Simulation summary

Pd2Y5Te2 in Cmce, orthorhombic | PBEsol | mean specific surface energy of the Wulff polyhedron: 0.84 J m⁻² | surface area fraction of the dominant form on the equilibrium crystal shape: 39 % | flatness of the Wulff construction: 1.603 | elongation of the equilibrium morphology: 1.01 | Wadell sphericity of the Wulff polyhedron: 0.90 | formation energy at a particle size of 5 nm: -0.846 eV per atom
ordered Ba1.5Ca0.5Zn in P4mm, tetragonal | PBEsol | mean specific surface energy of the Wulff polyhedron: 0.41 J m⁻² | surface area fraction of the dominant form on the equilibrium crystal shape: 35 % | flatness of the Wulff construction: 1.436 | elongation of the equilibrium morphology: 1 | Wadell sphericity of the Wulff polyhedron: 0.89 | formation energy at a particle size of 5 nm: 0.016 eV per atom
Ru2AlO6 in P42/mnm, tetragonal | r2SCAN | mean specific surface energy of the Wulff polyhedron: 1.38 J m⁻² | surface area fraction of the dominant form on the equilibrium crystal shape: 57 % | flatness of the Wulff construction: 1 | elongation of the equilibrium morphology: 1.42 | formation energy at a particle size of 5 nm: -1.615 eV per atom
rhodium germanide (RhGe) in Pnma, orthorhombic | LDA | mean specific surface energy of the Wulff polyhedron: 1.752 J m⁻² | surface area fraction of the dominant form on the equilibrium crystal shape: 33 % | flatness of the Wulff construction: 1.17 | elongation of the equilibrium morphology: 1.04 | Wadell sphericity of the Wulff polyhedron: 0.93 | formation energy at a particle size of 5 nm: -0.383 eV per atom